Simulation summary

compound & system & functional & remark & a$_{iso}$(²⁷Al) [MHz] & axial part b of the aluminum-27 hyperfine interaction (A∥ = A$_{iso}$ + 2b) [MHz] \\
\hline
aluminum nitride & substitutional Hf impurity at the Al site next to a substitutional Si impurity at the Al site (Hf$_{Al}$–Si$_{Al}$), charge -1, spin 1/2, about Cs symmetry, nucleus: Al with 4 N at 1.88 to 1.90 Å, 5.5 Å from the atom with the most spin, mean of 2 alike & DD-PBE0 on HSE06 geometries & the isotropic part lacks core polarization & 6.72 & 0.44 \\
θ-alumina & substitutional Mg impurity at the Al site next to a substitutional Si impurity at the Al site (Mg$_{Al}$–Si$_{Al}$), charge +1, spin 1/2, on the Al site with 4 O at a mean 1.77 Å and the Al site with 6 O at a mean 1.93 Å, about C1 symmetry, nucleus: Al with 6 O at 1.87 to 1.96 Å, 1.96 Å from the atom with the most spin & HSE06 hybrid DFT & HSE06, which gave the structure, may spread the hole too far; the isotropic part lacks core polarization & -15.6 & 1.06 \\